We ran RPBE//rev-vdW-DF2 on the reaction CH2CNCH* → CHCNCH* + H* on Al/Ir-terminated IrAl(110) (remark: not checked against measurements) and found that its reaction energy (each species adsorbed separately) is -0.01 eV. When cubic zinc-blende AlN with 8.33% of the cations substituted by Zn and 8.33% by Zr (stress-free, one quasi-random Al40Zn4Zr4N48 cell) is calculated with PBEsol (remark: not checked against measurements), the lattice constant a is 4.441 Å. When the gas-phase reaction Ta(OEt)5 → Ta(OEt)4 + OEt is calculated with a collision-limit estimate on ωB97M-V//PBE0-D3(BJ) (remark: not checked against measurements), the log10 of an upper bound on the high-pressure rate constant in s⁻¹ (200 °C) is -25.9, the log10 of an upper bound on the high-pressure rate constant in s⁻¹ (300 °C) is -17.6 and the log10 of an upper bound on the high-pressure rate constant in s⁻¹ (400 °C) is -11.8. We ran r²SCAN on an O atom (bonded to 3 Ga; 3.57 Å from the defect) at an O vacancy (charge +2; the missing O was bonded to 3 Ga; nearest metals Ga at 2.3 Å, Ga at 2.4 Å, Ga at 2.7 Å, Ga at 3.0 Å and Ga at 3.3 Å) in amorphous Ga2O3 (a-Ga2O3) (remark: such values missed their lab check; a learned potential made the glass) and found that its quadrupole coupling C_Q of ¹⁷O is 6.20 MHz and its field-gradient asymmetry η is 0.28. When the reaction MeSO3H → O3SMe* + H* (by O-H scission, opening one of the surface's Si-O bonds; MeSO3H = methanesulfonic acid) on methylated a-SiO2 (SiOCH model) with 2.8 Si-CH3 and 1.4 OH per nm² (1.45 nm² cell, gas at 10 Pa) is calculated with transition-state theory on HSE06-D3(BJ)//r2SCAN+rVV10 (remark: r2SCAN+rVV10 missed its lab check on sticking probabilities; one patch of a glass that a learned potential made; the product can fall back, so it assumes a further step that takes 1 s; the slab may have a lower form; with estimated vibrations), the log10 of the net rate per site in s⁻¹, ignoring competing reactions (150 °C) is -18.9, the log10 of the net rate per site in s⁻¹, ignoring competing reactions (250 °C) is -18.1, the log10 of the net rate per site in s⁻¹, ignoring competing reactions (350 °C) is -17.5 and the log10 of the net rate per site in s⁻¹, ignoring competing reactions (450 °C) is -17.0. We ran r2SCAN with HSE06 band edges on the Br_{O} defect in argutite (GeO2) (in the growth that favours it most, with chemical potentials relative to the elements of -1.08 eV for Br and -2.73 eV for O) (remark: not converged with the cell's size; not checked against measurements) and found that its formation energy with Fermi level at valence band top (charge +1) is 3.13 eV and its formation energy with Fermi level in mid gap is 5.01 eV. We ran r2SCAN+rVV10 on tetragonal HfO2 in P42/nmc with Al at 6.25% and Y at 6.25% of the cation sites and O vacancies at 3.12% of the O sites for charge neutrality (stress-free, one quasi-random Hf28Al2Y2O62 cell) (remark: the tetragonal cell is distorted, and is tetragonal only on average) and found that its effective coordination number of Al is 4.3, its mean bond length of Al is 1.829 Å, its effective coordination number of Hf is 6.6, its mean bond length of Hf is 2.129 Å, its effective coordination number of Y is 6.8 and its mean bond length of Y is 2.312 Å. We ran LAK ΔSCF on r2SCAN geometries on an O atom (neighbours Ga at 1.89 Å (which has 3 O), Zn at 2.02 Å (4 O), Zn at 2.04 Å (4 O), In at 2.26 Å (6 O); 2.75 Å from the defect) at interstitial H (charge -1; as H on metal; nearest metals Ga at 1.6 Å, Ga at 2.5 Å, Zn at 2.8 Å, Zn at 2.9 Å and Zn at 3.4 Å) in amorphous oxide with a metal composition of In:Ga:Zn = 1:3:2 (remark: not checked against measurements; a learned potential made the glass; usually not the lowest form at this charge; includes a lasting rearrangement of the glass; without the cell's charged background, about 0.2 eV higher per unit of positive charge) and found that its core-level O 1s binding-energy shift (relative to its element's mean in the defect-free film) is -0.04 eV.